We ran r2SCAN+rVV10 on SrPb3S4 (space group R-3m) and found that its ρ_calc is 6.54 g/cm³, its energy above the convex hull of competing phases is 14 meV/atom and its cohesive energy of the solid is 4.06 eV per atom.
When wolframite-type MgMoO4 is calculated with r2SCAN, the ρ_calc is 4.69 g/cm³, the energy above the convex hull of competing phases is 6 meV/atom and the cohesive energy of the solid is 5.60 eV per atom.
When Ga9 N9 Sr19 (space group C2/m) is calculated with r2SCAN+rVV10, the ρ_calc is 4.37 g/cm³, the energy above the convex hull of competing phases is 63 meV/atom, the cohesive energy of the solid is 3.55 eV per atom and the N(E_F) is 0.19 per eV per atom.
We ran r2SCAN on Cu4 Mg12 N1 Sn12 Zn8 (space group P3m1) (NM calculation) and found that its ρ_calc is 5.44 g/cm³, its cohesive energy of the solid is 2.60 eV per atom and its N(E_F) is 0.218 per eV per atom.